Computed values

| Compound | Space group | Case | Method | Remark | Surface energy [J m-2] | expt. |
|---|---|---|---|---|---|---|
| MnP-type NiSi (1 0 0) surface | No. 62 | film thickness 5.2 Å | DFT (LDA) | doubtful: it includes the strain energy of another functional's geometry | 2.54 | - |
| Na4SnS4 | P-421c | (001) surface, 14.0 Å film | WC | doubtful: it includes the strain energy of another functional's geometry | 0.40 | - |
| In5PAs3Sb | R3m | (11-20) surface, 6.5 Å film | DFT-PBEsol | - | 0.54 | - |
| SnPbS₂ (1 1 0) surface | No. 123 | film thickness 5.9 Å | vdW-DF-cx | doubtful: it includes the strain energy of another functional's geometry | 0.27 | - |
| HfTaNbC₃ (112̄0) surface | No. 156 | film thickness 9.5 Å | MACE-MPA-0 (machine-learned potential) | - | 2.84 | - |
| PbGeSSe (1 0 0) surface | No. 31 | film thickness 6.0 Å | PET-OMAD-S (machine-learned potential) | doubtful: the cell's symmetry or starting geometry may have kept it from a lower structure | 0.51 | - |
| InGaAlSb₃ (112̄0) surface | No. 156 | film thickness 4.4 Å | DFT-PBEsol | - | 0.44 | - |
| Li2Sn5 | P4/mbm | (100) surface, 15.3 Å film | PET-OMAD-S (machine-learned potential) | - | 0.48 | - |
| β-Si₃N₄ (0001) surface | - | film thickness 7.3 Å | DFT-PBE | doubtful: it includes the strain energy of another functional's geometry | 2.68 | Si3N4 (phase not stated): mean surface energy 1.8 J/m² (clean powder surface) |
| Mn3Ir | P63/mmc | (0001) surface, 4.0 Å film | PET-MAD-S 1.6 (machine-learned potential) | - | 2.77 | - |
| orthorhombic BaGeO₃ (0 0 1) surface | - | film thickness 6.4 Å | rigid-ion Morse (force field) | - | 0.50 | - |
| CoAg (112̄0) surface | No. 187 | film thickness 6.8 Å | RPBE | doubtful: it includes the strain energy of another functional's geometry | 0.96 | - |